r²SCAN gives a Ga atom (bonded to 5 O; to 4 O without the defect; 3.74 Å from the defect) at an O vacancy with one H 2.8 Å away (charge -1; as H on metal; the missing O was bonded to 1 Ga and 2 Zn; the metals nearest to the vacant site are Zn at 1.5 Å, Ga at 1.6 Å, Zn at 1.9 Å, Zn at 3.2 Å and Zn at 3.5 Å) in amorphous Ga-Zn-O with Ga:Zn = 1:5 (remark: such values missed their lab check; a learned potential made the glass; metals trap two of the electrons, and in HSE06 such forms are almost never as stable as charge +1; the sign means little, as η is near 1) a nuclear quadrupole coupling constant C_Q of ⁷¹Ga of -7.7 MHz and an electric field gradient asymmetry parameter of 0.91.
HSE06 at r2SCAN's lattice predicts that Be on Ga's site next to F on N's site in wurtzite GaN (P63mc) (charge -1, C1 but nearly Cs symmetry, local vibrational mode: the 2nd highest of 4, in a phonon gap) (remark: its lab check passed, but had no case like this) has a harmonic frequency of 479 1/cm.
RPBE gives WC (P-6m2) (WC-type structure, in shear on (0001) along [2-1-10], other stresses relaxed) (remark: not checked against measurements; in r2SCAN an instability sets in before the peak) a γ_eng at τ_peak of 22.9 %.
harmonic transition-state theory on optB88-vdW//rev-vdW-DF2 predicts that HCOOH* dissociation to COOH* and H* on the Rh(111) surface with 1.9 preadsorbed EtCp ligands per nm² (surface cell area 1.57 nm²) (remark: the same calculation in rev-vdW-DF2 missed its lab check on clean surfaces' barriers; any barrier to entering the layer is left out) has a log10 of the reactive uptake coefficient at 300 °C, excluding site blocking by the layer of -1.8.
DD-PBE0 on HSE06 geometries predicts that the hafnium-calcium pair (Hf_Al–Ca_Al) in AlN (charge state +1, total spin 1/2, approximate point group C1) has a total aluminum spin population of 0.00 electrons, a total calcium spin population of 0.05 electrons, a total hafnium spin population of 0.00 electrons and a total nitrogen spin population of 0.96 electrons.
r2SCAN+rVV10//rev-vdW-DF2 predicts that the reaction Hf(CH3O)(MeCp)2(CH3)(NH2)* → Hf(CH3O)(MeCp)2(NH2)* + CH3* on Hf/N-terminated HfN(100) (remark: the same calculation in rev-vdW-DF2 missed its lab check; only an estimate, as no saddle converged) has a forward barrier E_a,fwd, referenced to the adsorbed reactant of 1.01 eV.
PBEsol ΔSCF on r2SCAN geometries gives an O atom (bonded to 2 Ta at 1.88 to 1.97 Å with an angle of 138°; 2.5 Å from the defect's centre; 4.1 Å into the amorphous Ta2O5 from the electrode's outer plane) at interstitial O (1.8 Å into the amorphous Ta2O5 from the electrode's outer plane) in a stack of TiN(001)/a-Ta2O5/TiN(001) stack with 5.2 extra O atoms per nm² (remark: atoms' shifts narrowly missed their lab check; one small model of the interface; includes a wider rearrangement of the stack) an E_B(O 1s, with defect) − E_B(O 1s, same atom without defect) of -0.51 eV, an initial-state term of ΔE_B(O 1s) relative to the same atom in the defect-free model of -0.42 eV and a final-state relaxation contribution to the O 1s BE shift vs. the same atom with no defect of -0.09 eV.
r2SCAN+rVV10 gives the etch step *Ga + *AsH + HF(g) + HF(g) → *Ga-F + *AsH-H + HF(g) (HF splitting its H-F bond over Ga and AsH, with a second HF as the proton's relay) on GaAs(100)-(2×2), ending in As dimers with one H each (1.28 nm² cell) (remark: not checked against measurements) a barrier height measured from the adsorbed state of 1.03 eV, a TS energy relative to separated reactants of 0.15 eV and an E_TS − E_intermediate for the reverse step of 1.03 eV.